Calculated properties

At the DFT (r2SCAN) level, an O atom (neighbours Ga at 1.85 Å (which has 5 O), Ga at 1.87 Å (4 O), Ga at 1.91 Å (3 O); 5.02 Å from the defect) at an O vacancy holding one H (charge 0; as H on metal; the missing O was bonded to 3 Ga; nearest metals Ga at 1.9 Å, Ga at 2.1 Å, Ga at 2.1 Å, Ga at 3.1 Å and Ga at 3.6 Å) in amorphous Ga<sub>2</sub>O<sub>3</sub> (a-Ga<sub>2</sub>O<sub>3</sub>) (remark: a learned potential made the glass; this form is never the stable one in HSE06) shows a s-orbital spin population in the atom's PAW sphere of 0.012 electrons and a p-orbital spin population in the atom's PAW sphere of 0.049 electrons.
According to HSE06 on r2SCAN geometries, an O atom (neighbours Ga at 1.84 Å (which has 4 O), Ga at 1.90 Å (4 O), In at 2.24 Å (4 O); 3.72 Å from the defect) at an O vacancy holding one H (charge 0; as H on metal; the missing O was bonded to 3 In and 1 Zn; nearest metals Zn at 1.8 Å, In at 1.9 Å, In at 2.3 Å, In at 2.3 Å and Ga at 3.5 Å) in amorphous InGaZnO<sub>4</sub> (a-InGaZnO<sub>4</sub>) (remark: a learned potential made the glass; it may ionize in a larger cell; this form is never the stable one in HSE06) has a s-orbital spin population in the atom's PAW sphere of 0.007 electrons and a p-orbital spin population in the atom's PAW sphere of 0.030 electrons.
According to DFT (r2SCAN), an O atom (neighbours Zn at 2.03 Å (which has 4 O), Zn at 2.03 Å (4 O), In at 2.14 Å (5 O), In at 2.19 Å (4 O); 3.0 Å from the defect) at an O vacancy holding one H (charge 0; as H on metal; the missing O was bonded to 3 In and 1 Zn; nearest metals Zn at 2.3 Å, In at 2.3 Å, In at 2.3 Å, In at 2.6 Å and In at 3.0 Å) in amorphous In-Ga-Zn-O (In:Ga:Zn = 1:3:6) (remark: a learned potential made the glass; it may ionize in a larger cell; this form is never the stable one in HSE06) has a s-orbital spin population in the atom's PAW sphere of 0.018 electrons and a p-orbital spin population in the atom's PAW sphere of 0.043 electrons.
According to LAK on r2SCAN geometries, a Ga atom (neighbours O at 1.82, 1.90, 1.95 and 1.99 Å; nearest metal Ga at 2.90 Å; 2.13 Å from the defect) at an O vacancy holding one H (charge 0; as H on metal; the missing O was bonded to 3 Ga; nearest metals Ga at 1.8 Å, Ga at 2.1 Å, Ga at 2.1 Å, In at 3.2 Å and Ga at 3.4 Å) in a-In-Ga-O (cation ratio In:Ga = 1:5) (remark: a learned potential made the glass; it may ionize in a larger cell; this form is never the stable one in HSE06) has a s-orbital spin population in the atom's PAW sphere of 0.025 electrons, a p-orbital spin population in the atom's PAW sphere of 0.022 electrons and a spin-up minus spin-down d occupation in the atom's PAW sphere of 0.009 electrons.
According to HSE06 on r2SCAN geometries, an O atom (neighbours Ga at 1.90 Å (which has 4 O), Zn at 2.04 Å (4 O), Ga at 2.08 Å (5 O), Zn at 2.09 Å (3 O); 2.98 Å from the defect) at an O vacancy holding one H (charge 0; as H on metal; the missing O was bonded to 4 Zn; nearest metals Zn at 1.5 Å, Zn at 1.6 Å, Zn at 1.8 Å, Zn at 2.4 Å and Zn at 3.5 Å) in amorphous Ga-Zn oxide (Ga:Zn = 1:2) (remark: a learned potential made the glass; this form is never the stable one in HSE06) has a s-orbital spin population in the atom's PAW sphere of 0.006 electrons and a p-orbital spin population in the atom's PAW sphere of 0.043 electrons.